{"compound": "H4KPd2Rb3", "space_group": "Amm2", "system": "uniaxial strain ∥ [010]: -2.4%, transverse dimensions constant", "method": "HSE06", "theoretical band gap [eV]": 1.55}
{"compound": "Ga3N4Y", "space_group": "R3m", "method": "r²SCAN", "remark": "without LO-TO splitting", "highest zone-center phonon frequency [cm⁻¹]": 739}
{"compound": "ordered In0.25Ga0.75P", "space_group": "Pm", "system": "at p = 3 GPa", "method": "PBE0", "theoretical smallest direct gap [eV]": 2.623}
{"compound": "Mo4NbTi", "space_group": "F-43m", "method": "MACE-MPA-0 (machine-learned potential)", "lowest optical phonon at the zone centre (negative if imaginary) [cm⁻¹]": 120.9}
{"compound": "As2Ca3", "space_group": "P-3m1", "method": "HSE06", "theoretical band gap [eV]": 1.42}
{"compound": "O3SnSr", "space_group": "R-3", "method": "r²SCAN", "mean electronic relative permittivity": 3.548, "long-wavelength refractive index (mean over directions)": 1.884, "birefringence (extraordinary less ordinary index)": -0.082}
{"compound": "FrRb3Br4", "space_group": "Cmmm", "method": "B1WC", "theoretical smallest direct gap [eV]": 5.310}
{"compound": "Ba4Mg4Cu3Ag", "space_group": "I4mm", "method": "PBEsol", "density of states within about 0.4 eV of the Fermi level [states/eV per atom]": 0.744, "shear modulus (Hill average) [GPa]": 9.33, "Young's modulus (Hill average) [GPa]": 24.28, "highest zone-centre vibration of the computed cell [cm⁻¹]": 247.7, "energy of mixing from BaMgCu and BaMgAg in the P4/nmm structure [meV/atom]": 3.521, "Poisson's ratio (Hill average)": 0.302}
{"compound": "HgZnSe2", "space_group": "Cm", "system": "at 1 GPa", "method": "GW (G0W0@HSE06)", "theoretical smallest direct gap [eV]": 1.116}
{"compound": "Zr8Pt2AgAu", "space_group": "I4/mmm", "system": "-2.4% biaxial strain in the (100) plane", "method": "EAM (force field)", "remark": "without LO-TO splitting", "highest zone-center phonon frequency [cm⁻¹]": 201}
{"compound": "PtZnZr", "space_group": "Cmcm", "method": "HSE03", "volume [Å³ per atom]": 17.5}
{"compound": "Sr2Sc2O5", "space_group": "C2/m", "method": "r²SCAN", "formation energy [eV per atom]": -3.42}